DFT results

amorphous In-Zn mixed oxide with a molar In-to-Zn ratio of 1:5, Zn atom (bonded to 4 O at 1.93 to 2.09 Å), quenched structure 4, no defects | r2SCAN (remark: such values missed their lab check; a learned potential made the glass) | ⁶⁷Zn quadrupole coupling C_Q (eQV_zz/h): -25.2 MHz | η_Q: 0.08
amorphous Ga-Zn mixed oxide with a molar Ga-to-Zn ratio of 1:5, Zn atom (bonded to 4 O; 3.24 Å from the defect) at an O vacancy (charge +2; the missing O was bonded to 2 Ga and 1 Zn; nearest metals Zn at 2.3 Å, Ga at 2.9 Å, Ga at 2.9 Å, Zn at 3.0 Å and Zn at 3.2 Å) | HSE06 on r2SCAN geometries (remark: such values missed their lab check; a learned potential made the glass; includes a lasting rearrangement of the glass; the sign means little, as η is near 1) | ⁶⁷Zn quadrupole coupling C_Q (eQV_zz/h): -32.7 MHz
amorphous In-Ga-Zn-O (In:Ga:Zn = 1:1:2), Zn atom (bonded to 4 O; 3.91 Å from the defect) at an O vacancy holding two H (charge +2; as one H on metal and a hydroxyl; the missing O was bonded to 2 In and 2 Zn; nearest metals Zn at 1.9 Å, In at 2.2 Å, In at 2.5 Å, Zn at 2.6 Å and Ga at 3.3 Å) | r2SCAN (remark: such values missed their lab check; a learned potential made the glass) | ⁶⁷Zn quadrupole coupling C_Q (eQV_zz/h): 14.2 MHz | η_Q: 0.29
amorphous Ga-Zn oxide (Ga:Zn = 2:1), Zn atom (with a share of the trapped electrons; neighbours O at 1.95, 1.96 and 2.04 Å; nearest metal Ga at 2.33 Å; 3.9 Å from the defect) at interstitial H (charge -1; as a hydroxyl; nearest metals Zn at 2.3 Å, Ga at 2.4 Å, Zn at 2.9 Å, Ga at 2.9 Å and Ga at 3.1 Å) | r2SCAN (remark: such values missed their lab check; a learned potential made the glass; metals trap two of the electrons; includes a lasting rearrangement of the glass) | ⁶⁷Zn quadrupole coupling C_Q (eQV_zz/h): 20.5 MHz | η_Q: 0.21
amorphous In-Zn mixed oxide with a molar In-to-Zn ratio of 1:2, Zn atom (bonded to 4 O; 3.36 Å from the defect) at interstitial H (charge -1; as H on metal; nearest metals In at 1.9 Å, Zn at 2.0 Å, In at 2.2 Å, In at 3.2 Å and In at 3.2 Å) | r2SCAN (remark: such values missed their lab check; a learned potential made the glass; usually not the lowest form at this charge) | ⁶⁷Zn quadrupole coupling C_Q (eQV_zz/h): -25.3 MHz | η_Q: 0.22
amorphous Ga-Zn mixed oxide with a molar Ga-to-Zn ratio of 1:2, Zn atom (bonded to 4 O; 2.54 Å from the defect) at interstitial H (charge -1; as a hydroxyl; nearest metals Zn at 2.4 Å, Zn at 2.5 Å, Ga at 2.6 Å, Zn at 2.7 Å and Ga at 3.2 Å) | LAK on r2SCAN geometries (remark: such values missed their lab check; a learned potential made the glass; the structure isn't a minimum in HSE06; metals trap two of the electrons, and in HSE06 such forms are almost never as stable as charge +1; includes a lasting rearrangement of the glass) | ⁶⁷Zn quadrupole coupling C_Q (eQV_zz/h): -34.1 MHz
amorphous In-Ga-Zn oxide (In:Ga:Zn = 2:1:3), Zn atom (bonded to 4 O at 1.92 to 2.18 Å), defect-free, quenched sample 4 | HSE06 on r2SCAN geometries (remark: such values missed their lab check; a learned potential made the glass) | ⁶⁷Zn quadrupole coupling C_Q (eQV_zz/h): -31.2 MHz
amorphous In-Ga-Zn-O (In:Ga:Zn = 2:1:2), Zn atom (neighbours O at 1.98, 2.02 and 2.07 Å; H at 1.67 Å; nearest metal Zn at 2.66 Å; 1.67 Å from the defect) at interstitial H (charge -1; as H on metal; nearest metals Zn at 1.7 Å, Zn at 1.7 Å, In at 3.2 Å, In at 3.2 Å and Zn at 3.5 Å) | r2SCAN (remark: such values missed their lab check; a learned potential made the glass; usually not the lowest form at this charge) | ⁶⁷Zn quadrupole coupling C_Q (eQV_zz/h): -12.6 MHz | η_Q: 0.70
amorphous In-Ga-Zn-O (In:Ga:Zn = 1:3:6), Zn atom (bonded to 4 O at 1.91 to 2.01 Å), quenched structure 7, no defects | HSE06 on r2SCAN geometries (remark: such values missed their lab check; a learned potential made the glass) | ⁶⁷Zn quadrupole coupling C_Q (eQV_zz/h): -15.9 MHz
amorphous In-Zn mixed oxide with a molar In-to-Zn ratio of 1:3, Zn atom (bonded to 3 O; to 4 O without the defect; 3.53 Å from the defect) at interstitial H (charge -1; as H on metal; nearest metals Zn at 1.6 Å, Zn at 1.7 Å, Zn at 2.8 Å, Zn at 3.1 Å and Zn at 3.2 Å) | r2SCAN (remark: such values missed their lab check; a learned potential made the glass; usually not the lowest form at this charge; includes a lasting rearrangement of the glass) | ⁶⁷Zn quadrupole coupling C_Q (eQV_zz/h): 55.4 MHz | η_Q: 0.28
amorphous Ga-Zn mixed oxide with a molar Ga-to-Zn ratio of 1:1, Zn atom (bonded to 4 O; 2.69 Å from the defect) at interstitial H (charge +1; as a hydroxyl; nearest metals Ga at 2.4 Å, Zn at 2.6 Å, Zn at 2.6 Å, Ga at 2.6 Å and Zn at 2.7 Å) | HSE06 on r2SCAN geometries (remark: such values missed their lab check; a learned potential made the glass) | ⁶⁷Zn quadrupole coupling C_Q (eQV_zz/h): -13.7 MHz
amorphous In-Ga-Zn-O (In:Ga:Zn = 5:1:6), Zn atom (bonded to 4 O at 1.94 to 2.05 Å) (the higher in coupling of 2 such), quenched structure 6, no defects | HSE06 on r2SCAN geometries (remark: such values missed their lab check; a learned potential made the glass) | ⁶⁷Zn quadrupole coupling C_Q (eQV_zz/h): 21.0 MHz